{"formula": "orthorhombic Zn₉Ir₄Zr₁₁", "sg": "No. 65", "xc": "r2SCAN meta-GGA", "field gradient Vzz (Ir) [×10²¹ V/m²]": 34.1, "field gradient's asymmetry (Ir)": 0.61, "quadrupole coupling size (Ir) [MHz]": 673, "highest NQR line (Ir) [MHz]": 357}
{"formula": "K3OsH7", "sg": "Fmm2", "case": "189Os Mössbauer spectrum", "xc": "r2SCAN meta-GGA", "quadrupole coupling (Os) [mm/s]": -9.99, "field gradient Vzz (Os) [×10²¹ V/m²]": -14.0, "field gradient's asymmetry (Os)": 0.11}
{"formula": "SrMn2AsN2", "sg": "P-1", "xc": "r2SCAN meta-GGA", "largest spin moment within a sphere [μB]": 2.63}
{"formula": "monoclinic Au₂Sr₃P₄", "sg": "No. 12", "case": "197Au Mössbauer parameters", "xc": "r2SCAN meta-GGA", "quadrupole splitting (Au) [mm/s]": 3.93, "field gradient Vzz (Au) [×10²¹ V/m²]": 36.9, "field gradient's asymmetry (Au)": 0.17}